Compound  Space group  System  Method  Remark  Result
φ-AgIn₂  I4/mcm, tetragonal  -  HSEsol  doubtful  density of states within about 0.4 eV of the Fermi level 0.315 states/eV per atom
Mn2FeInN  P4/mmm  -  PBEsol+DMFT  -  largest lasting moment of a d shell in the paramagnet 3.077 μB; largest instantaneous moment of a d shell 3.351 μB
MgSc₂Au₄In  R-3m, rhombohedral  -  rev-vdW-DF2  -  density of states within about 0.4 eV of the Fermi level 0.475 states/eV per atom
silver tetracyanoborate (AgBC₄N₄)  P-43m, cubic  Ti_{Ag}, site fraction 1/4  HSE06  -  calculated widest gap near the Fermi level 3.107 eV; net spin moment of the cell 1 μB; largest spin moment on one atom 0.955 μB
Ti₃Fe₂Pd  -  (110) film, about 8 Å thick, orientation given in the ordered crystal's axes, with cobalt in place of the outermost iron  r²SCAN  -  calculated band gap 0.00 eV
Sc₅BiTe₄  C2/m, monoclinic  Se_{Te} (site 1 of 2), site fraction 1/12  HSE06  -  density of states within about 0.4 eV of the Fermi level 0.455 states/eV per atom
Co3ZnC  Pm-3m  Cd substituting for Zn, 12.5% Cd  LDA  -  density of states within about 0.4 eV of the Fermi level 1.110 states/eV per atom; spin polarisation near the Fermi level -17.60 %; net spin moment of the cell 5.109 μB; largest spin moment on one atom 0.236 μB
Rb₂AgRhCl₆ (110)  Fm-3m, cubic  thickness t = 10.5 Å  HSE12s  -  calculated band gap 2.18 eV
ordered Hf₀.₅Zr₀.₅TiAs  I4mm, tetragonal  neutral V_{Hf}, 30-atom host supercell, chemical potentials taken from the elemental phases  PBEsol  -  defect formation energy 3.04 eV
LaSc₃Al₈  Cm, monoclinic  neutral V_{Al} (site 4 of 4), 36-atom supercell  r²SCAN  -  density of states within about 0.4 eV of the Fermi level 0.588 states/eV per atom
ordered Cd₂Sn₀.₅Ge₀.₅O₄  F-43m, cubic  neutral Sn_{Ge}, 56-atom supercell  HSE06  -  calculated widest gap near the Fermi level 2.024 eV; calculated gap between filled and empty levels 2.024 eV
Au6CuInSn8  P-3m1  Bi substituting for Sn (site 2 of 4), 1 in 24  r²SCAN  -  substitution energy 0.33 eV